DFT results

[PBEsol on r²SCAN geometries] F/Si(100) at a coverage of 13.5 atoms/nm² (starting from the clean p(2×2) buckled-dimer surface), one impact of a neutral 35 eV Ar atom, perpendicular incidence, path 0.72 Å from F lying 1.0 Å above the top and 1.81 Å from Si lying 0.2 Å below the top, slab temperature 0 K (remark: not checked against measurements; one trajectory, not a mean): lasting energy change (of the relaxed slab and whatever left it, at rest, over the untouched slab and the free projectile) = 5.02 eV
[r²SCAN+rVV10 on r²SCAN geometries] initially bare monoclinic HfO2(-111), after adding 10.7 HCl per nm², one impact of a neutral 25 eV Ar atom, incident along the normal, on a line that passes 1.65 Å from Cl 1.4 Å below the top and 0.67 Å from H 4.0 Å below the top, slab at 0 K (remark: not checked against measurements; a longer run might end differently; one trajectory, not a mean): lasting energy change (of the relaxed slab and whatever left it, at rest, over the untouched slab and the free projectile) = 3.22 eV
[RPBE on r²SCAN geometries] β-Si3N4 (0001) surface with NH2 and NH coverages of 6.0 and 6.0 nm⁻², loaded with 5.3 nm⁻² HCl, one impact of a neutral 25 eV Ar atom, at normal incidence onto a 0 K slab, aimed 0.1 Å from the highest Si, flight line 1.22 Å from H (height 4.1 Å above the top) and 0.33 Å from H (height 3.1 Å above the top) (remark: not checked against measurements; a longer run might end differently; an atom too slow to escape was removed all the same; one trajectory, not a mean): lasting energy change (of the relaxed slab and whatever left it, at rest, over the untouched slab and the free projectile) = 4.93 eV